Computed values

C3H14N2O11S2U [P-1] | r2SCAN+rVV10 | formation energy per atom: -1.1 eV per atom
Cr2VTe6 [C2/m] | r2SCAN+rVV10 | absolute value of the nuclear quadrupole coupling constant of vanadium: 2.29 MHz | highest nuclear quadrupole resonance frequency of vanadium: 0.488 MHz
hexagonal Al3Ni2Er [#191] | r2SCAN meta-GGA | number of 5d electrons per erbium atom in filled states: 2.2 | centroid of the occupied Er 5d PDOS (EF = 0): -2.68 eV | number of 3d electrons per nickel atom in filled states: 8.9 | centroid of the occupied Ni 3d PDOS (EF = 0): -2.28 eV | number of 3p electrons per aluminum atom in filled states: 2.4 | centroid of the occupied Al 3p PDOS (EF = 0): -3.57 eV
rhombohedral HgRb2GeBr6 [#148] | r2SCAN+rVV10 | electron effective mass mn* (density of states): 0.52 m₀ | Nc at 300 K: 9.4e+18 per cm³ | CB1–CB2 separation: 3.46 eV | effective mass of a hole (m*h): 0.50 m₀ | hole DOS effective mass: 2.1 m₀ | hole effective density of states (Nv) at 300 K: 7.6e+19 per cm³